Within r²SCAN, Hf at the Cr position in Cr3Si (#223) (1 in every 24 substituted) is found to have a lattice constant a of 4.520 Å, a mean distance from the doped site to its 14 nearest neighbours of 2.682 Å and a change in volume per atom of 2.715 %.